Task: estimate the BEEF-vdW result for LiNaS2 (No. 187).
Answer: elastic constant C44 -55.15 GPa

Q: What does DFT (PBEsol) give for PdCoSi (No. 216)?
A: The elastic constant C44 is 47.22 GPa, the Drude plasma energy (mean over directions) is 5.399 eV, the resistivity times mean free path, ρλ (mean over directions) is 9.116 10⁻¹⁶ Ω m², the Poisson's ratio (Hill average) is 0.351, the longitudinal speed of sound in a polycrystal is 5.911 km/s and the transverse speed of sound in a polycrystal is 2.829 km/s.

Q: What does PET-MAD-S 1.6 (machine-learned potential) give for Ag2NaRbSe2 (No. 164)?
A: The elastic constant C44 is 13.65 GPa, the Poisson's ratio (Hill average) is 0.286, the longitudinal speed of sound in a polycrystal is 3.119 km/s, the transverse speed of sound in a polycrystal is 1.707 km/s and the elastic Debye temperature is 191.7 K.

Task: estimate the PET-MAD-S 1.6+D3(BJ) (machine-learned potential) result for In7P2Sb5 (No. 160).
Answer: elastic constant C44 19.18 GPa, Poisson's ratio (Hill average) 0.307, Vickers hardness (empirical estimate) 3.282 GPa, longitudinal speed of sound in a polycrystal 3.758 km/s, transverse speed of sound in a polycrystal 1.984 km/s and elastic Debye temperature 208.7 K

Q: What does SevenNet-l3i5 (machine-learned potential) give for Ga2Al2LuN5 (No. 160) (remark: doubtful: the cell is unstable against strain in DFT)?
A: The elastic constant C44 is 15.14 GPa and the Poisson's ratio (Hill average) is 0.370.

Task: estimate the PET-OMat-S (machine-learned potential) result for Hg3S2Se (No. 115).
Answer: elastic constant C44 24.67 GPa, Poisson's ratio (Hill average) 0.341, longitudinal speed of sound in a polycrystal 3.044 km/s, transverse speed of sound in a polycrystal 1.496 km/s and elastic Debye temperature 164.2 K

Q: What does MACE-MPA-0 (machine-learned potential) give for AgIn2Sc3Se8 (No. 160)?
A: The elastic constant C44 is 11.50 GPa, the Poisson's ratio (Hill average) is 0.369, the longitudinal speed of sound in a polycrystal is 3.771 km/s, the transverse speed of sound in a polycrystal is 1.718 km/s and the elastic Debye temperature is 193.8 K.

Task: estimate the PET-OMat-S (machine-learned potential) result for ZrTa5C6 (P-3m1).
Answer: elastic constant C44 214.4 GPa, Poisson's ratio (Hill average) 0.241, longitudinal speed of sound in a polycrystal 6.451 km/s, transverse speed of sound in a polycrystal 3.768 km/s and elastic Debye temperature 551.4 K

Q: What does SevenNet-0 (machine-learned potential) give for CaMgGe (P63/mmc)?
A: The elastic constant C44 is 20.96 GPa, the Poisson's ratio (Hill average) is 0.315, the longitudinal speed of sound in a polycrystal is 4.596 km/s, the transverse speed of sound in a polycrystal is 2.389 km/s and the elastic Debye temperature is 278.6 K.

Q: What does PET-OMat-S (machine-learned potential) give for CsYIn2I6 (R3)?
A: The elastic constant C44 is 3.73 GPa, the highest zone-centre vibration of the computed cell is 144.3 cm⁻¹ and the Poisson's ratio (Hill average) is 0.395.

Task: estimate the PET-OMat-S (machine-learned potential) result for SnSc2MgN4 (No. 121).
Answer: elastic constant C44 65.51 GPa, Poisson's ratio (Hill average) 0.325, longitudinal speed of sound in a polycrystal 6.797 km/s, transverse speed of sound in a polycrystal 3.461 km/s and elastic Debye temperature 472.6 K

Q: What does EAM (force field) give for PdW8 (No. 139)?
A: The elastic constant C44 is 145.7 GPa, the Poisson's ratio (Hill average) is 0.289, the longitudinal speed of sound in a polycrystal is 5.062 km/s, the transverse speed of sound in a polycrystal is 2.759 km/s and the elastic Debye temperature is 362.9 K.

Task: estimate the PET-OMat-S (machine-learned potential) result for AgNb5 (No. 123).
Answer: elastic constant C44 21.75 GPa, Poisson's ratio (Hill average) 0.412, longitudinal speed of sound in a polycrystal 4.677 km/s, transverse speed of sound in a polycrystal 1.811 km/s and elastic Debye temperature 231.8 K

Q: What does SevenNet-0 (machine-learned potential) give for AlCs2H5 (No. 123)?
A: The elastic constant C44 is 11.10 GPa, the Poisson's ratio (Hill average) is 0.205, the longitudinal speed of sound in a polycrystal is 3.148 km/s, the transverse speed of sound in a polycrystal is 1.919 km/s and the elastic Debye temperature is 228.6 K.

Task: estimate the CHGNet 0.3.0+D3(BJ) (machine-learned potential) result for WZrBaO6 (No. 149).
Answer: elastic constant C44 22.58 GPa, Poisson's ratio (Hill average) 0.344, longitudinal speed of sound in a polycrystal 4.281 km/s, transverse speed of sound in a polycrystal 2.086 km/s and elastic Debye temperature 276.4 K

Task: estimate the PET-OMAD-S (machine-learned potential) result for InScY2N4 (No. 139).
Answer: elastic constant C44 112.5 GPa, Poisson's ratio (Hill average) 0.228, longitudinal speed of sound in a polycrystal 7.034 km/s, transverse speed of sound in a polycrystal 4.178 km/s and elastic Debye temperature 583.0 K

Task: estimate the MACE-MPA-0 (machine-learned potential) result for NiMgZn5 (P4/mmm).
Answer: elastic constant C44 17.14 GPa, Poisson's ratio (Hill average) 0.390, longitudinal speed of sound in a polycrystal 3.599 km/s, transverse speed of sound in a polycrystal 1.529 km/s and elastic Debye temperature 204.4 K

Task: estimate the DFT (PBEsol) result for Ca2MgNBi (P4/mmm).
Answer: elastic constant C44 63.90 GPa, Poisson's ratio (Hill average) 0.182, longitudinal speed of sound in a polycrystal 5.025 km/s, transverse speed of sound in a polycrystal 3.134 km/s and elastic Debye temperature 373.8 K

Q: What does PET-MAD-S 1.6 (machine-learned potential) give for AgTiZr2 (No. 123) (remark: doubtful: it relaxed to a cell whose proportions differ from the given one's by over 8%)?
A: The elastic constant C44 is 61.47 GPa, the Poisson's ratio (Hill average) is 0.361, the longitudinal speed of sound in a polycrystal is 4.423 km/s, the transverse speed of sound in a polycrystal is 2.063 km/s and the elastic Debye temperature is 253.2 K.

Task: estimate the HSE06 hybrid DFT result for Co3RuZr2 (No. 166).
Answer: elastic constant C44 65.92 GPa, Poisson's ratio (Hill average) 0.346, longitudinal speed of sound in a polycrystal 5.787 km/s, transverse speed of sound in a polycrystal 2.811 km/s and elastic Debye temperature 390.5 K

Q: What does MACE-MPA-0 (machine-learned potential) give for Al4IrRh3 (No. 123)?
A: The elastic constant C44 is 121.3 GPa, the Poisson's ratio (Hill average) is 0.290, the longitudinal speed of sound in a polycrystal is 6.189 km/s, the transverse speed of sound in a polycrystal is 3.368 km/s and the elastic Debye temperature is 469.3 K.

Q: What does SevenNet-l3i5 (machine-learned potential) give for GaNi2Mg (No. 123)?
A: The elastic constant C44 is 63.41 GPa, the Poisson's ratio (Hill average) is 0.373, the longitudinal speed of sound in a polycrystal is 5.309 km/s, the transverse speed of sound in a polycrystal is 2.392 km/s and the elastic Debye temperature is 341.9 K.

Q: What does SevenNet-l3i5 (machine-learned potential) give for Sc2Mg2Si2O (No. 139)?
A: The elastic constant C44 is 26.47 GPa, the Poisson's ratio (Hill average) is 0.275, the longitudinal speed of sound in a polycrystal is 6.552 km/s, the transverse speed of sound in a polycrystal is 3.649 km/s and the elastic Debye temperature is 460.8 K.

Q: What does EAM (force field) give for PdTa2 (No. 140)?
A: The elastic constant C44 is 67.90 GPa, the Poisson's ratio (Hill average) is 0.377, the longitudinal speed of sound in a polycrystal is 4.593 km/s, the transverse speed of sound in a polycrystal is 2.043 km/s and the elastic Debye temperature is 262.1 K.